Calculated properties

crystal, symmetry, system, method, remark, result
a-Si3N4 slab terminated by NH2 (4.3 nm⁻²) and NH (4.3 nm⁻²), -, "reaction [C6H4N3]* + Mo(CO)6 → [C6H4N3]Mo(CO)5* + CO at a full inhibitor layer of benzotriazole (bound by benzotriazole + NH2* → C6H4N3* + NH3; 3.4 per nm²), supercell area 1.16 nm², p_gas = 10 Pa", transition-state theory on ωB97M-V//r2SCAN+rVV10, not checked against measurements; its edge-sharing tetrahedra may be unusually reactive; one patch of a glass that a learned potential made; other bonds change too; the slab has a lower form; with estimated vibrations, activation energy for reaction out of the adsorbed state from the Arrhenius equation at 250 °C 1.62 eV; log10(k/s⁻¹) from the adsorbed state at 250 °C -3.3; common logarithm of the rate coefficient for the reverse process (per second) at 250 °C 7.1; log10 of the reaction probability per surface collision at 250 °C -14.1
pristine amorphous Al2O3 surface, -, "reaction Al(hfac)3* + 3 H* (on O) → Al vacancy holding 3 H + Al(hfac)3(g) at a top Al atom (originally bonded to 3 O), cell area 1.11 nm²", RPBE//r2SCAN+rVV10, not checked against measurements; a state may be metastable; crowded by its periodic images; one patch of a glass that a learned potential made, etch product desorption energy -0.78 eV
C2H4 on CH3-passivated amorphous SiO2 with 4.1 Si-bound CH3 groups per square nanometre, -, 0.69 intact molecules per nm², r2SCAN+rVV10, "one small patch, and a learned potential made the glass; at best metastable, as a reacted form is lower in r2SCAN+rVV10", "Bader charge on the adsorbate (net, positive for electron loss) 0.01 e; E_vac(after adsorption) − E_vac(before adsorption) 0.02 eV"
Si substituting for Mo at the Σ9 (114)[1-10] symmetric tilt grain boundary in bcc Mo, -, "one Si atom per 0.21 nm² of boundary, pulled along its normal at 0 K with the lateral lattice held, 36-site bicrystal 4.5 Å across at its narrowest with boundaries 14 Å apart, strain counted from the clean bicrystal's length, tension positive", RPBE, -, normal stress σ at a strain of 0% 6.5 GPa; normal stress σ at a strain of 3% 13.8 GPa; normal stress σ at a strain of 6% 19.3 GPa; normal stress σ at a strain of 9% 22.9 GPa; normal stress σ at a strain of 10.5% 23.6 GPa
hydroxyl-covered monoclinic ZrO2(-111) with a bridging OH density of 4.5 × 10¹⁴ cm⁻², -, "Cl atom (in ClF; bonded to F, and to 2 O of the surface) of reacted ClF3 (split into ClF (on O) and 2 × F (on Zr)), at a coverage of 0.75/nm²", HSE06 ΔSCF on r2SCAN+rVV10 geometries, "not checked against measurements; other products may be lower; less sure, as electrons probably drifted into a level that the hole pulls down", Cl 2p3/2 chemical shift referenced to the chlorine atom bonded to 3 F in the free ClF3 molecule -4.66 eV
ZnS, F-43m, "slip by 1/2[1-10] on (111), in the shuffle set, with 10×10²⁰ free electrons per cm³", PBEsol on r2SCAN geometries, not checked against measurements, "unstable stacking-fault energy, relaxed only along the normal 786 mJ/m²"
gas-phase dissociation InH3(NCMe) → InH2(NCMe) + H, -, NCMe: acetonitrile, B2GP-PLYP-D3(BJ)//ωB97X-D3(BJ), not checked against measurements, bond dissociation energy at 0 K 3.06 eV
amorphous InGaZnO4 of low density (5.53 g/cm³), -, "Zn atom (bonded to 4 O; 3.35 Å from the defect) at an O vacancy holding two H (charge +2; as one H on metal and a hydroxyl; the missing O was bonded to 4 In; nearest metals In at 2.3 Å, In at 2.3 Å, In at 2.3 Å, In at 2.6 Å and Ga at 3.6 Å)", DFT-r2SCAN, such values missed their lab check; a learned potential made the glass, ⁶⁷Zn quadrupolar coupling constant C_Q 24.2 MHz; asymmetry parameter η of the electric field gradient tensor 0.28
Cu_4 cluster on a 1T-PtSe2 monolayer, -, lowest-energy 3D or upright configuration, r2SCAN+rVV10, -, "d_min(Cu-Cu) in the cluster 2.28 Å; nearest-neighbour distance to surface Se 2.44 Å; Bader net charge on the supported cluster (positive = electron-deficient) 0.75 e; sum of the Hirshfeld spin moments of the cluster atoms 0.0 Bohr magnetons; E_adh (vs. isolated cluster at its as-adsorbed geometry, positive if bound) 3.86 eV"
bare Ru(0001) surface, -, "bis(ethylcyclopentadienyl)ruthenium adsorbed on a full inhibitor layer of acetic acid (bound by AcOH → C2H3O2* + ½ H2; 7.6 per nm²), supercell area 1.57 nm², p_gas = 10 Pa", transition-state theory on rev-vdW-DF2//r2SCAN+rVV10, not checked against measurements; with estimated vibrations, "log10 of the equilibrium fractional coverage by the intact molecule at 250 °C, ignoring reactions -11.1"
solid W(C4H7)(C5H5)(CO)2 (C4H7 has SMILES C=C([CH2-])C), -, "P21/c molecular solid, 4 f.u. in each primitive cell, hypothetical packing borrowed from the analogous chromium compound", rev-vdW-DF2, -, ρ 2.298 g/cc; unique-axis lattice constant 9.322 Å
the gas-phase reaction GeCl2(NMe2)2 → GeCl(NMe2)2 + Cl, -, -, PBE0-D3(BJ), -, "bond strength as the dissociation enthalpy at T = 298 K 387.8 kJ mol⁻¹; entropy of reaction, ΔS_rxn (T = 298 K, P = 1 bar) 148 J/(mol K)"